| formula | space group | functional | Raman efficiency of the most intense line above 50 cm⁻¹ [10⁻⁹ per cm and steradian] | total Raman dS/dΩ (non-LO modes with ω > 50 cm⁻¹) [10⁻⁹ per cm and steradian] | area fraction of the strongest peak in the Raman spectrum [%] | highest zone-centre vibrational wavenumber excluding the longitudinal-optical (LO) shift [cm⁻¹] |
|---|---|---|---|---|---|---|
| NbAg₃Se₄ | P4̄3m | r²SCAN | 1542.9 | 3563.4 | 43 | 282 |